First-principles data

| Compound | Symmetry | System | Method | Remark | Result |
|---|---|---|---|---|---|
| Ga3AlSbAs3 | P3m1, #156 | - | DFT-r2SCAN | - | polycrystalline shear modulus in the Voigt-Reuss-Hill approximation 42.08 GPa; VRH-averaged elastic modulus E 104.4 GPa; C11 128.0 GPa; C12 42.98 GPa; C13 27.36 GPa; C33 151.7 GPa |
| LiFeSe2 | I41/amd | - | DFT-r2SCAN | - | density of electronic states g(E) within roughly 0.2 eV on either side of the Fermi level 0.394 states/eV per atom; spin polarization near EF -19.63 %; highest spin moment of any atom 3.009 Bohr magnetons |
| TiW2Al6 | C222 | at 12 GPa | PBEsol+DMFT | - | calculated band gap Eg 0.0 eV |
| C14H10Ga2Cl4O4 | P-1, #2 | - | r2SCAN+D4 | - | calculated band gap Eg 3.3 eV |
| hexagonal lanthanum oxide | P-3m1, #164 | - | optB88-vdW | doubtful | harmonic mean of the directional hole effective masses 1.716 mₑ |
| Zn2SnSiAs4 | I-42m | - | TASK | - | calculated min. direct gap 0.845 eV |
| Sr2CaSe3 | Cmcm, #63 | +1.12% shear strain between [001] and [010] | DFT (LDA) | - | calculated band gap Eg 1.9 eV |
| FeCoCd | P3m1, #156 | on the lattice of FeCoIn | DFT-PBEsol | - | mean nearest-neighbour distance 2.544 Å; avg. NN distance at the Cd site (14 neighbors) 2.780 Å |
| V2CrMn | Fm-3m, #225 | - | DFT-r2SCAN | - | unit-cell edge length a 5.749 Å; crystal density 7.299 g/cc; mean nearest-neighbour distance 2.489 Å |
| Cd2Hg4S3Se3 | P3m1, #156 | - | Stillinger-Weber (force field) | - | frequency of the lowest Γ-point optical mode (negative values denote imaginary frequencies) 27.42 cm-1 |
| IrAlO4 | I41md, #109 | - | MN15-L | - | density of electronic states g(E) within roughly 0.4 eV on either side of the Fermi level 0.281 states/eV per atom |
| Ti2GaAl3 | R-3m, #166 | - | r2SCAN+SOC | - | volume 16 A^3/atom |
| C5H9NO6S | P-1 | -1.5% uniaxial strain along [001] | HSE06+D3 | - | calculated band gap Eg 4.5 eV |
| SrIr4P3 | P4/mmm, #123 | - | DFT-r2SCAN | - | density of electronic states g(E) within roughly 0.2 eV on either side of the Fermi level 0.326 states/eV per atom |
| InYAl2N4 | P3m1, #156 | +3% biaxial strain in the (0001) plane | evGW@r2SCAN | - | calculated min. direct gap 2.619 eV |
| wurtzite indium nitride | - | - | DFT (LDA) | - | frequency of the lowest Γ-point optical mode (negative values denote imaginary frequencies) 78.87 cm-1 |